{"formula": "otherwise H-covered Si(001)-2×1", "case": "gain peak (mostly the antisymmetric B-H stretch of BH2 bonded to two Si) in the infrared difference spectrum (after less before, reacting groups only, field normal to the surface, 20 cm-1 line width) of the step BH3(g) → BH2* + H* (at neighbouring atoms of two dimers in one row (bare Si and bare Si)), 2.4 nm² cell", "xc": "r2SCAN+rVV10", "remark": "the product may have lower forms", "harmonic frequency [cm⁻¹]": 2645}
{"formula": "α-cristobalite SiO₂(101) slab bearing 4.9 single silanols (≡Si-OH) per square nanometer of surface", "case": "band of the O-H stretch of OH bonded to Hf (the lower in wavenumber of 2 such; one mode per cell) at the reacting site after the step Hf-O-H* + Ti(OMe)4 → Hf-O-Ti(OMe)3* + MeOH (earlier: HfCl4 binds at O-H and loses Cl as HCl, then H2O replaces the grafted group's Cl with OH, releasing HCl (three times)), cell area 1.6 nm²", "xc": "rev-vdW-DF2", "remark": "such values missed their lab check in r2SCAN+rVV10; the product may have lower forms", "harmonic frequency [cm⁻¹]": 3681}
{"formula": "β-Si₃N₄(0001) with surface densities of 6.0 nm⁻² for NH₂ and 6.0 nm⁻² for NH", "case": "band of the N-H stretch of weakly hydrogen-bonded NH bonded to two Si (one mode per cell) at the reacting site after the step N-H* + N-HfCl3* → (N)2HfCl2* + HCl (earlier: HfCl4 binds at N-H and loses Cl as HCl), cell area 1.5 nm²", "xc": "PBEsol", "remark": "such values missed their lab check in r2SCAN+rVV10; another conformer than in r2SCAN+rVV10; the product may have lower forms", "harmonic frequency [cm⁻¹]": 3281}
{"formula": "amorphous InGaZnO4 with 6.9 OH per nm²", "case": "band of the bend of OH bonded to In and Zn (the higher in wavenumber of 2 such; one mode per cell) at the reacting site before the step O-H* + O-SiH2(NEt2)* → (O)2SiH2* + HNEt2 (earlier: SiH2(NEt2)2 binds at O-H and loses NEt2 as HNEt2), 1.2 nm² cell", "xc": "PBEsol", "remark": "such values missed their lab check in r2SCAN+rVV10; one small patch, and a learned potential made the glass", "harmonic frequency [cm⁻¹]": 905}
{"formula": "Ir(111) surface with a (2×2) overlayer of O in fcc hollows at 0.25 ML coverage", "case": "band of the C-C stretch of CH bonded to two C and Ru (mixed with the bend of CH bonded to two C and Ru; C-C stretch of CH2 bonded to two C; the 3rd highest in wavenumber of 4 such; one mode per cell) at the reacting site after the step Ru(EtCp)2 → C14H17Ru* + H* (Ru(EtCp)2 dissociates at a C-H bond of an ethyl's CH3), cell area 1.0 nm²", "xc": "r2SCAN+rVV10", "remark": "such values missed their lab check in r2SCAN+rVV10; the product may have lower forms", "harmonic frequency [cm⁻¹]": 1234}
{"formula": "2H-moly disulfide", "sg": "P6₃/mmc", "case": "N-Re pair (N_S–Re_Mo), 2H polytype, at the measured lattice, charge 0, Cs symmetry, local vibrational mode: the 2nd highest of 4", "xc": "PBEsol", "harmonic vibrational frequency [cm⁻¹]": 556}
{"formula": "hydroxylated monoclinic HfO₂(1̄11) slab carrying 2.3 bridging and 2.3 terminal OH groups per square nanometer", "case": "gain peak (mostly the O-H stretch of OH bonded to Hf) in the infrared difference spectrum (after less before, reacting groups only, field normal to the surface, 20 cm-1 line width) of the step O-H* + O-Hf(OH)3* → (O)2Hf(OH)2* + H2O (earlier: HfCl4 binds at O-H and loses Cl as HCl, then H2O replaces the grafted group's Cl with OH, releasing HCl (three times)), cell area 1.3 nm²", "xc": "r2SCAN+rVV10", "remark": "such values missed their lab check in r2SCAN+rVV10; the product may have lower forms", "harmonic frequency [cm⁻¹]": 3924}
{"formula": "clean Mo(110)", "case": "band of the antisymmetric deformation of CH3 bonded to Mo and Si (mixed with the umbrella of CH3 bonded to N; the higher in wavenumber of 2 such; 2 modes per cell) at the reacting site after the step SiMe3(NMe2) → SiMe3* + NMe2*, cell area 1.1 nm²", "xc": "PBEsol", "remark": "such values missed their lab check in r2SCAN+rVV10; the product may have lower forms", "harmonic vibrational frequency (intensity-weighted average) [cm⁻¹]": 1405}